When the activated complex through which TiI4 and TiCl4 exchange ligands in the gas phase to form TiClI3 and TiCl3I (2-step reaction in the singlet state, step 1) is calculated with ωB97X-D3(BJ), the Ti-I bond distance (bond that forms during the reaction) is 3.17 Å and the Mayer bond order of the new Ti–I bond made by the reaction is 0.28.
When gaseous TiI3 is calculated with PBE0-D3(BJ), the central Ti to ligand I bond distance is 2.551 Å, the intrinsic atomic orbital (IAO) charge on the central Ti is 0.97 e and the Bader partial charge on the central titanium atom is 1.57 e.